Simulation summary

clean rhenium (0001) surface, ordered monolayer of the phosphonic acid C12H27O3P (R-PO(OH)2 → RPO3H* + ½ H2, R = dodecyl), 3.81 molecules per nm², 1 per cell
functional: rev-vdW-DF2
remark: not checked against measurements
grafting energy per molecule from the vapour onto the ungrafted surface (favourable when negative): -3.17 eV
grafting energy per unit area from the vapour onto the ungrafted surface (negative = favourable): -12.1 eV/nm²
bare-surface work function Φ0: 5.27 eV

clean platinum (111) surface, ordered monolayer of the carboxylic acid C11H5F17O2 (R-COOH → RCOO* + ½ H2, R = 1H,1H,2H,2H-perfluorodecyl), 2.5 molecules per nm², 1 per cell
functional: rev-vdW-DF2
remark: not checked against measurements
grafting energy per molecule from the vapour onto the ungrafted surface (favourable when negative): -0.85 eV
grafting energy per unit area from the vapour onto the ungrafted surface (negative = favourable): -2.1 eV/nm²
bare-surface work function Φ0: 5.99 eV

bare RuO2(110), ordered monolayer of the thiol C18H38S (R-SH → RS* + H*, R = octadecyl, H* on a surface anion), 2.55 molecules per nm², 1 per cell
functional: BEEF-vdW on rev-vdW-DF2 geometries
remark: not checked against measurements; r2SCAN+rVV10's magnetism here may be an artefact; without spin, though the layer may be magnetic
grafting energy per molecule from the vapour onto the ungrafted surface (favourable when negative): -2.90 eV

bare TiN(100), ordered monolayer of C6H6O (R-OH → RO* + ½ H2, R = phenyl), 3.74 molecules per nm², 1 per cell
functional: rev-vdW-DF2
remark: not checked against measurements
grafting energy per molecule from the vapour onto the ungrafted surface (favourable when negative): -1.61 eV
grafting energy per unit area from the vapour onto the ungrafted surface (negative = favourable): -6.0 eV/nm²
bare-surface work function Φ0: 3.20 eV

bare AlN(10-10), ordered monolayer of the carboxylic acid C13H26O2 (R-COOH → RCOO* + H*, R = dodecyl, H* on a surface anion), 2.59 molecules per nm², 2 per cell
functional: optB88-vdW on rev-vdW-DF2 geometries
remark: not checked against measurements
grafting energy per molecule from the vapour onto the ungrafted surface (favourable when negative): -5.85 eV

bare tetragonal SrTiO3(001), TiO2-ended, ordered monolayer of C6H6O (R-OH → RO* + H*, R = phenyl, H* on a surface anion), 2.2 molecules per nm², 2 per cell
functional: optB88-vdW on rev-vdW-DF2 geometries
remark: not checked against measurements
grafting energy per molecule from the vapour onto the ungrafted surface (favourable when negative): -2.06 eV

bare (10-10) surface of GaN, ordered monolayer of C6H6O (R-OH → RO* + H*, R = phenyl, H* on a surface anion), 3.04 molecules per nm², 1 per cell
functional: rev-vdW-DF2
remark: not checked against measurements
grafting energy per molecule from the vapour onto the ungrafted surface (favourable when negative): -3.16 eV
grafting energy per unit area from the vapour onto the ungrafted surface (negative = favourable): -9.6 eV/nm²

uncovered (110) surface of SnO2 with the rutile structure, ordered monolayer of the phosphonic acid C2H7O3P (R-PO(OH)2 → RPO3H* + H*, R = ethyl, H* on a surface anion), 3.11 molecules per nm², 2 per cell
functional: optB88-vdW on rev-vdW-DF2 geometries
remark: not checked against measurements; sensitive to the slab's thickness; a proton has passed between the heads, so the equation gives their average form
grafting energy per molecule from the vapour onto the ungrafted surface (favourable when negative): -3.56 eV

bare α-Al2O3(1-102), ordered monolayer of the alcohol C8H18O (R-OH → RO* + H*, R = octyl, H* on a surface anion), 4.11 molecules per nm², 1 per cell
functional: r2SCAN+rVV10 on rev-vdW-DF2 geometries
remark: not checked against measurements
grafting energy per molecule from the vapour onto the ungrafted surface (favourable when negative): -2.56 eV

bare Al(111), ordered monolayer of the alcohol C4H10O (R-OH → RO* + ½ H2, R = butyl), 3.63 molecules per nm², 1 per cell
functional: optB88-vdW on rev-vdW-DF2 geometries
remark: not checked against measurements; a thicker slab binds a little more weakly
grafting energy per molecule from the vapour onto the ungrafted surface (favourable when negative): -1.61 eV

bare β-Ga2O3(010), ordered monolayer of the phosphonic acid C8H19O3P (R-PO(OH)2 → RPO3H* + H*, R = octyl, H* on a surface anion), 2.91 molecules per nm², 2 per cell
functional: optB88-vdW on rev-vdW-DF2 geometries
remark: not checked against measurements; the uncoated surface has a lower, rebuilt form; protons moved, so the layer isn't quite the equation's product; includes a rearrangement of the surface
grafting energy per molecule from the vapour onto the ungrafted surface (favourable when negative): -4.71 eV

uncovered (110) surface of GeO2 with the rutile structure, ordered monolayer of the phosphonic acid C10H6F17O3P (R-PO(OH)2 → RPO3H* + H*, R = 1H,1H,2H,2H-perfluorodecyl, H* on a surface anion), 2.8 molecules per nm², 1 per cell
functional: optB88-vdW on rev-vdW-DF2 geometries
remark: not checked against measurements; sensitive to the slab's thickness
grafting energy per molecule from the vapour onto the ungrafted surface (favourable when negative): -4.16 eV

hydroxylated monoclinic ZrO2(-111), with 4.5 bridging OH per nm², ordered monolayer of the silanetriol C10H7F17O3Si (O-H* + R-Si(OH)3 → O-Si(OH)2R* + H2O, R = 1H,1H,2H,2H-perfluorodecyl), 2.25 molecules per nm², 1 per cell
functional: optB88-vdW on rev-vdW-DF2 geometries
remark: not checked against measurements; the silanes aren't cross-linked; protons moved, so the layer isn't quite the equation's product; includes a rearrangement of the surface
grafting energy per molecule from the vapour onto the ungrafted surface (favourable when negative): -2.68 eV

bare WC(0001), ending in W, ordered monolayer of the phosphonic acid C12H27O3P (R-PO(OH)2 → RPO3H* + ½ H2, R = dodecyl), 3.9 molecules per nm², 2 per cell
functional: BEEF-vdW on rev-vdW-DF2 geometries
remark: not checked against measurements
grafting energy per molecule from the vapour onto the ungrafted surface (favourable when negative): -3.01 eV
bare-surface work function Φ0: 5.11 eV

clean h-La2O3(0001) surface, ordered monolayer of the sulfonic acid C10H5F17O3S (R-SO3H → RSO3* + H*, R = 1H,1H,2H,2H-perfluorodecyl, H* on a surface anion), 2.99 molecules per nm², 2 per cell
functional: r2SCAN+rVV10 on rev-vdW-DF2 geometries
remark: not checked against measurements; includes a rearrangement of the surface
grafting energy per molecule from the vapour onto the ungrafted surface (favourable when negative): -3.67 eV

clean iridium (111) surface, ordered monolayer of the alkyne C20H38 (R-C≡CH → RCC* + ½ H2, R = octadecyl), 4.49 molecules per nm², 2 per cell
functional: BEEF-vdW on rev-vdW-DF2 geometries
remark: not checked against measurements; a thicker slab probably binds a little more strongly
grafting energy per molecule from the vapour onto the ungrafted surface (favourable when negative): -2.30 eV